First-principles data

(OH + H)/Si(100)-(2×1) (one pair per dimer, all OH on one side of the row), Sn atom (bonded to 4 Cl, and to O of the surface) of intact adsorbed SnCl4, adsorbed at an areal density of 0.85/nm² by r2SCAN+rVV10 (remark: the surface is metastable, as it has a lower form; at best metastable, as a reacted form is lower) -> shortest Sn–Cl bond length 2.33 Å, maximum Sn–Cl bond length 2.35 Å, Sn(adsorbate)-O(surface) bond distance 2.26 Å, z coordinate relative to the highest non-hydrogen atom of the slab without adsorbate 1.8 Å
bare CoSi2(111), ending in a Si-Co-Si trilayer, Sn atom (in Cl2Sn; bonded to 2 Cl, and to Co of the surface) of reacted SnCl4 (split into Cl2Sn (on Co and Si) and 2 × Cl (on Co and Si)), coverage 0.91 per nm² by r2SCAN+rVV10 (remark: other products may be lower) -> shortest Sn–Cl bond length 2.76 Å, maximum Sn–Cl bond length 2.77 Å, Sn(adsorbate)-Co(surface) bond distance 2.61 Å, z coordinate relative to the highest non-hydrogen atom of the slab without adsorbate 2.1 Å